{"formula": "reaction Ir(EtCp)(cod)* → Ir(cod)* + (EtCp)* on Ir(211) precovered with 1.1 (EtCp) per nm²", "case": "1.82 nm² cell, cod: 1,5-cyclooctadiene", "xc": "rev-vdW-DF2", "remark": "this method missed its lab check on clean surfaces' barriers; the barrier may be far too high, as the path may not begin at the reactant's lowest pose; the layer rearranges into a higher form than its reference, and a lower one may exist; the search may have missed a lower arrangement of the layer; the path may rise further; any barrier to entering the layer is left out; only an estimate, as no saddle converged", "energy of the transition state relative to the gas-phase reactant [eV]": -0.49}
{"formula": "lithium metatantalate", "sg": "R3c", "case": "LiNbO3-type structure, in biaxial tension in (0001), equal strains in the plane, free along its normal", "xc": "RPBE", "mean in-plane true stress (at 0.8% biaxial strain) [GPa]": 1.61, "mean in-plane true stress (at 2% biaxial strain) [GPa]": 3.77, "mean in-plane true stress (at 4% biaxial strain) [GPa]": 6.55, "mean in-plane true stress (at 6% biaxial strain) [GPa]": 7.99}
{"formula": "chlorinated α-Al₂O₃ (0001) surface with 5.1 terminal Cl and 5.1 bridging OH groups per square nanometre", "case": "reaction O-H* + Hf(NEtMe)4 → O-Hf(NEtMe)3* + HNEtMe (first ligand exchange), 1.37 nm² cell", "xc": "r2SCAN+rVV10", "remark": "this method missed its lab check on barriers; other bonds change too; the path ends above the lowest product, and the step's own rise may be far lower", "overall barrier (largest rise from any state to a later one, desorption included) [eV]": 2.60}
{"formula": "zinc blende indium monophosphide", "case": "(O_{P} + Be_{In}) complex, charge +2, Cs symmetry, local vibrational mode: the 2nd highest of 8 found about its light atoms", "xc": "PBEsol at r2SCAN's lattice", "harmonic wavenumber (64-site cell, one k-point) [cm-1]": 781}